Q: What does r²SCAN on HSE06 geometries give for a Be-on-Al substitution paired with a Si-on-Al substitution (Be(Al)–Si(Al)) in aluminium nitride (charge +1, spin 1/2, about Cs symmetry, nucleus: N with 4 Al at 1.89 to 1.90 Å, 2.89 Å from the atom with the most spin, mean of 2 alike) (remark: in a test radical the isotropic part was over 25% off the all-electron value)?
A: The isotropic hyperfine parameter A_iso of ¹⁴N is 4.45 MHz and the ¹⁴N anisotropic hyperfine constant b (A∥ = a + 2b) is 2.80 MHz.

Q: What does HSE06 give for a vanadium-on-B substitution in zinc-blende boron nitride (charge -1, spin 3/2, about C3v symmetry, nucleus: N with 3 B at 1.50 to 1.51 Å and 1 V at 1.86 Å, 1.86 Å from the atom with the most spin, mean of 3 alike)?
A: The isotropic hyperfine parameter A_iso of ¹⁴N is -3.03 MHz, the ¹⁴N anisotropic hyperfine constant b (A∥ = a + 2b) is -0.30 MHz, the ¹⁴N NQCC is -2.59 MHz, the η_EFG is 0.08, the N↑ − N↓ in the atom's Voronoi cell is 0.041 electrons and the s-projected spin magnetization within the atom's PAW sphere is -0.003 electrons.

Task: estimate the PBEsol on HSE06 geometries result for F on O's site next to N on O's site in alpha-Al2O3 [R-3c] (charge +1, spin 1/2, about C1 symmetry, nucleus: N with 4 Al at 1.88 to 2.10 Å, part of the defect and with the most spin).
Answer: isotropic hyperfine parameter A_iso of ¹⁴N 16.5 MHz, ¹⁴N anisotropic hyperfine constant b (A∥ = a + 2b) 34.6 MHz, ¹⁴N NQCC 5.43 MHz and N↑ − N↓ in the atom's Voronoi cell 0.737 electrons

Q: What does r²SCAN on HSE06 geometries give for a Pt-on-Ga substitution (Pt(Ga)) in gallium mononitride (charge +2, spin 1/2, about Cs symmetry, nucleus: N with 3 Ga at 1.97 to 2.02 Å and 1 Pt at 1.98 Å, 1.98 Å from the atom with the most spin, mean of 2 alike) (remark: in a test radical the isotropic part was over 25% off the all-electron value)?
A: The isotropic hyperfine parameter A_iso of ¹⁴N is 22.1 MHz and the ¹⁴N anisotropic hyperfine constant b (A∥ = a + 2b) is 10.3 MHz.